DFT results

ScAuAg (I4mm, no. 107), under uniaxial strain of +1% in the [110] direction
functional: DFT-PBEsol
density of states within about 0.2 eV of the Fermi level: 0.371 states/eV per atom
mean Fermi velocity: 5.428 10⁵ m/s
energy relative to the unstrained cell: 1.017 meV/atom
uniaxial stress, positive in tension: 1.897 GPa

ScHfIrRh (F-43m, no. 216)
functional: BLYP+SOC
density of states within about 0.2 eV of the Fermi level: 0.678 states/eV per atom
mean Fermi velocity: 4.689 10⁵ m/s

CaRh3Ga2 (P6/mmm)
functional: DFT-r2SCAN
remark: doubtful
density of states within about 0.2 eV of the Fermi level: 0.482 states/eV per atom

TiV$_2$Cu (F-43m, no. 216)
functional: rSCAN
density of states within about 0.2 eV of the Fermi level: 1.081 states/eV per atom
mean Fermi velocity: 2.368 10⁵ m/s

TaP$_2$ (Immm, no. 71)
functional: vdW-DF
density of states within about 0.2 eV of the Fermi level: 0.140 states/eV per atom

PtAgCu$_2$ (P4mm, no. 99), using the NiAgCu$_2$ cell parameters
functional: DFT-r2SCAN
density of states within about 0.2 eV of the Fermi level: 0.299 states/eV per atom
mean Fermi velocity: 9.065 10⁵ m/s
Drude plasma energy (mean over directions): 7.326 eV
Drude plasma energy (in the basal plane): 7.503 eV
Drude plasma energy (along c): 6.960 eV
resistivity times mean free path, ρλ (mean over directions): 8.690 10⁻¹⁶ Ω m²

HfNi$_2$P$_2$ (P-3m1, no. 164), using the TaNi$_2$P$_2$ cell parameters
functional: DFT-HSE06
density of states within about 0.2 eV of the Fermi level: 0.376 states/eV per atom

VRuCuAu (Pmmm)
functional: WC
density of states within about 0.2 eV of the Fermi level: 0.583 states/eV per atom
spin polarisation near the Fermi level: 62.70 %
largest spin moment on one atom: 1.168 μB

Ti$_2$NiAu (P4mm, no. 99), +2.4% biaxial strain parallel to (100), zero out-of-plane strain
functional: DFT-r2SCAN
density of states within about 0.2 eV of the Fermi level: 0.725 states/eV per atom
mean Fermi velocity: 2.972 10⁵ m/s
energy relative to the unstrained cell: 17.58 meV/atom
mean in-plane stress, positive in tension: 7.302 GPa

CaNi$_3$ZnAl (P2/m, no. 10)
functional: DFT-HSE06
density of states within about 0.2 eV of the Fermi level: 0.382 states/eV per atom
shear modulus (Hill average): 51.16 GPa
Young's modulus (Hill average): 131.8 GPa
Poisson's ratio (Hill average): 0.288
longitudinal speed of sound in a polycrystal: 5.491 km/s
transverse speed of sound in a polycrystal: 2.994 km/s

Zr$_2$NiP (Amm2, no. 38)
functional: DFT-PBEsol
density of states within about 0.2 eV of the Fermi level: 0.778 states/eV per atom
mean Fermi velocity: 2.711 10⁵ m/s
shear modulus (Hill average): 86.04 GPa
Young's modulus (Hill average): 219.9 GPa
Drude plasma energy (mean over directions): 3.083 eV
resistivity times mean free path, ρλ (mean over directions): 15.86 10⁻¹⁶ Ω m²

SnTe3 (P4/mmm)
functional: DFT-PBEsol
remark: doubtful
density of states within about 0.2 eV of the Fermi level: 0.519 states/eV per atom
mean Fermi velocity: 9.367 10⁵ m/s